Computed values

At the PBE+rVV10L level, a free-standing 2D crystal of Sn2SSe in P2_1/m (2 layers) shows a VBM depth below vacuum of 4.36 eV.

According to DFT-PBEsol, the (0 1 0) surface plane of MoWSi4 in Cmmm (11.7 Å film) has a surface energy γ of 2.72 J m⁻².

At the DFT-PBE level, SrBaF2Cl2 in Imma shows a volume per atom of 22.4 Å³/atom.

At the DFT-PBEsol level, AlIn3N4 in P-43m shows a bulk modulus B of 150 GPa.